Within PET-OMAD-S (machine-learned potential), zinc-blende Si0.5Ge0.5 (P = 1.5 GPa) is found to have a bulk modulus K of 83 GPa. Within SevenNet-l3i5 (machine-learned potential), LuO4Sb (C2/m, No. 12) is found to have a bulk modulus K of 132 GPa.